Simulation summary

Q: What does RPBE//rev-vdW-DF2 give for the reaction MoO((CH3)3CN)* → MoO* + (CH3)3CN* on Mo(110) (remark: a ligand is bound by another atom than usual; no saddle, and the path may rise further)?
A: The activation energy along the proposed path, from the adsorbed reactant is 0.33 eV.

Task: estimate the RPBE//rev-vdW-DF2 result for surface reaction Ir(CH3C(O)CC(CH3)O)(C2H4)2* = Ir(C2H4)2* + CH3C(O)CC(CH3)O* at Ir(111) (remark: no saddle, as the path falls straight to the products; the top lies below the separated reactants or products).
Answer: activation energy along the proposed path, from the adsorbed reactant -0.08 eV

Task: estimate the rev-vdW-DF2 result for HCO* → CH* + O* on the Si-terminated C54-TiSi2(111) surface (remark: this method missed its lab check; the surface itself rearranges; no saddle, as the path falls straight to the products).
Answer: activation energy along the proposed path, from the adsorbed reactant 0.40 eV

Task: estimate the rev-vdW-DF2 result for the reaction Rh(CH2CHCH2)(CO)* → Rh(CO)* + CH2CHCH2* on Rh(211) (remark: this method missed its lab check; no saddle, and the path may rise further).
Answer: activation energy along the proposed path, from the adsorbed reactant 0.04 eV

Task: estimate the RPBE//rev-vdW-DF2 result for AlCl2F* → AlCl2* + F* on Al/Co-terminated CoAl(110) (remark: no saddle was found on the path).
Answer: activation energy along the proposed path, from the adsorbed reactant 0.60 eV and E_max(proposed path) − E(gas-phase reactant) -0.52 eV

Task: estimate the RPBE//rev-vdW-DF2 result for the reaction Ni(CO)4* → Ni(CO)3* + CO* on Al/Ni-terminated NiAl(110) precovered with 2.1 C2H5 per nm² (0.94 nm² cell) (remark: an adsorbed state may be short-lived; no saddle was found on the path; the top lies below the separated reactants or products).
Answer: activation energy along the proposed path, from the adsorbed reactant -0.01 eV

Q: What does optB88-vdW//rev-vdW-DF2 give for the reaction Ru(cyclo[CH2CHCHCHCHCH])(PhEt)* → Ru(PhEt)* + cyclo[CH2CHCHCHCHCH]* on Ru(10-15) (PhEt: ethylbenzene) (remark: the same calculation in rev-vdW-DF2 missed its lab check; the barrier may be far too high, as the path may not begin at the reactant's lowest pose; no saddle, as the path falls straight to the products)?
A: The activation energy along the proposed path, from the adsorbed reactant is 0.36 eV.

Q: What does RPBE//rev-vdW-DF2 give for the reaction AlClI2* → AlClI* + I* on Al-terminated γ-TiAl(110) (remark: no saddle was found on the path)?
A: The activation energy along the proposed path, from the adsorbed reactant is 0.04 eV and the E_max(proposed path) − E(gas-phase reactant) is -1.26 eV.